DFT results

Formula, Space group, Case, Theory, Result
CaSrTe4, "P4/nbm, No. 125", "Ca_{Te}^0 defect, vs. pure elements, 24 atoms/cell", r²SCAN, formation energy E_f -0.71 eV
Ta3TiNb10Pd2, Pmmm, -, r²SCAN, density of states N(E) averaged over approximately EF ± 0.4 eV 1.102 states/eV per atom; ΔE_mix vs. I4/mmm Ta2Nb5Pd and I4/mmm Ti2Nb5Pd 0.517 meV atom⁻¹
AgCu2Ni3O6, "C2/m, No. 12", -, r²SCAN, density of states N(E) averaged over approximately EF ± 0.4 eV 0.370 states/eV per atom; spin polarization near EF 93.25 %; largest local magnetic moment (spin contribution) 1.102 Bohr magnetons; ΔE_mix vs. R-3m CuNiO2 and R-3m AgNiO2 8.951 meV atom⁻¹
Ge3MoZr4, "I4/mcm, No. 140", -, r²SCAN, atomic volume 18.5 Å³/atom